Simulation summary

PBEsol predicts that a substitutional Cu impurity at the Mn site (site 1 of 2) in YScMn2CSi2 (Cm, no. 8) (1 in 8) has a density of states within about 0.4 eV of the Fermi level of 0.680 states/eV per atom, a spin polarisation near the Fermi level of -3.07 %, a net spin moment of the cell of 1.369 μB and a largest spin moment on one atom of 0.392 μB.
r²SCAN gives the neutral B self-interstitial in V5B2C (I4/mcm, no. 140) (32-atom cell) a density of states within about 0.4 eV of the Fermi level of 0.371 states/eV per atom.
PBEsol gives the La-Cd-Ga compound LaCdGa3 (F222, no. 22) (remark: doubtful: it relaxed to a cell whose proportions differ from the given one's by over 8%) a density of states within about 0.4 eV of the Fermi level of 0.355 states/eV per atom.
SCAN predicts that beta-niobium hemicarbide has a density of states within about 0.4 eV of the Fermi level of 0.433 states/eV per atom.
r²SCAN predicts that a neutral Co-on-Zn antisite defect in Mg-Co-Zn compound Mg2CoZn3 (R-3m, no. 166) (24-atom cell) has a density of states within about 0.4 eV of the Fermi level of 0.528 states/eV per atom, a spin polarisation near the Fermi level of -26.90 %, a net spin moment of the cell of 5.148 μB and a largest spin moment on one atom of 1.535 μB.
AM05 gives a substitutional Sr impurity at the Ba site in Ba-Ca-Pt-Al compound BaCaPtAl (R3m, no. 160) (1 in 7) a density of states within about 0.4 eV of the Fermi level of 0.832 states/eV per atom.
mBEEF gives the Ti-Pd compound Ti2Pd5 (P-1, no. 2) a density of states within about 0.4 eV of the Fermi level of 0.663 states/eV per atom.
HSE06 predicts that Ir7NiSn2Ge2 (iridium nickel tin germanide) (Cm, no. 8) has a density of states within about 0.4 eV of the Fermi level of 0.422 states/eV per atom.
LDA predicts that a neutral Pd vacancy in Mg5PdZn2 (Fmmm) (32-atom cell) has a density of states within about 0.4 eV of the Fermi level of 0.315 states/eV per atom.
HSE06 predicts that a substitutional Ga impurity at the B site in Nb3B2 (niobium boride) (P4/mbm, no. 127) (1 in 12) has a density of states within about 0.4 eV of the Fermi level of 0.255 states/eV per atom.
r²SCAN predicts that a neutral He interstitial in Ba5LaO6 (C2/m) (36-atom cell) has a density of states within about 0.4 eV of the Fermi level of 0.192 states/eV per atom.
PBEsol gives a substitutional Cu impurity at the Rh site in La-Rh-Ni-Al compound LaRhNiAl2 (Cmme, no. 67) (1 in 6) a density of states within about 0.4 eV of the Fermi level of 0.685 states/eV per atom.
HISS gives ZrCu6Ga6 (Immm) a density of states within about 0.4 eV of the Fermi level of 0.182 states/eV per atom.
BEEF-vdW predicts that the Y-Ir-Cu-Au compound Y8Ir6CuAu (I4/mmm, no. 139) has a density of states within about 0.4 eV of the Fermi level of 0.535 states/eV per atom and an energy of mixing from Y4Ir3Au and Y4Ir3Cu in the P4/mmm structure of 0.112 meV/atom.
r²SCAN predicts that V4NiRh3 (Amm2) has a density of states within about 0.4 eV of the Fermi level of 0.924 states/eV per atom and an energy of mixing from VRh and VNi in the Cmmm structure of 16.70 meV/atom.
r²SCAN predicts that the Sr-Ir-In compound SrIr2In2 (Fmmm, no. 69) has a density of states within about 0.4 eV of the Fermi level of 0.486 states/eV per atom.